Computed values

We ran PW6B95-D3(BJ)//ωB97X-D3(BJ) on the product complex of the gas-phase ligand exchange Ti(N(CH3)2)3Cp + AlH3 → TiH(N(CH3)2)2Cp + AlH2(N(CH3)2) (S = 0) (remark: not checked against measurements) and found that its enthalpy at 298 K relative to the separated reactants is -164.1 kJ/mol.
When the reactant complex of the gas-phase abstraction Ir(EtCp)(cod) + H → Ir(cyclo[CH2CH2CHCHCH2CHCHCH])(EtCp) + H2 (doublet; cod: 1,5-cyclooctadiene) is calculated with ωB97M-V//ωB97X-D3(BJ) (remark: not checked against measurements), the enthalpy at 298 K relative to the separated reactants is 0.9 kJ/mol.
We ran PBE0-D3(BJ)//ωB97X-D3(BJ) on the reactant complex of the gas-phase oxidative addition Ir(MeCp) + HI → IrH(MeCp)I (triplet) (remark: not checked against measurements; strong spin-orbit coupling is left out) and found that its enthalpy at 298 K relative to the separated reactants is -127.3 kJ/mol.
When the product complex of the gas-phase ligand exchange IrF6 + AlH(CH3)2 → IrHF5 + Al(CH3)2F (quartet) is calculated with PW6B95-D3(BJ)//ωB97X-D3(BJ) (remark: not checked against measurements; strong spin-orbit coupling is left out), the enthalpy at 298 K relative to the separated reactants is -507.7 kJ/mol.
We ran ωB97M-V//ωB97X-D3(BJ) on the reactant complex of the gas-phase abstraction Pt(MeCp)(CH3)3 + Cl → Pt(cyclo[C(CH2)CHCHCHCH])(CH3)3 + HCl (multiplicity = 2) (remark: not checked against measurements) and found that its enthalpy at 298 K relative to the separated reactants is -117.7 kJ/mol.
We ran ωB97M-V//ωB97X-D3(BJ) on the reactant complex of the gas-phase reaction Mo(MeCp)(CO)2(NO) + SiH(NH2)3 → MoH(CO)2(NO) + Si(NH2)3(cyclo[C(CH3)CHCHCHCH]) (singlet; second reactant: a molecular model of a hydride on nitride; surface modeled: silicon nitride) (remark: not checked against measurements) and found that its enthalpy at 298 K relative to the separated reactants is -20.6 kJ/mol.
We ran r²SCAN-D4//ωB97X-D3(BJ) on an intermediate in the gas-phase ligand metathesis MoOCl4 + BH3 → MoH(O)Cl3 + BH2Cl (singlet, with both the reactant and the product bonds) (remark: not checked against measurements) and found that its enthalpy at 298 K relative to the separated reactants is -70.5 kJ/mol.
When the reactant complex of the gas-phase reaction HfCl4 + Si(NH2)(OSiH3)3 → Hf(NHSi(OSiH3)3)Cl3 + HCl (singlet; second reactant: a molecular model of an amino group on oxide; surface modeled: silicon oxynitride) is calculated with ωB97M-V//ωB97X-D3(BJ) (remark: not checked against measurements), the enthalpy at 298 K relative to the separated reactants is -127.3 kJ/mol.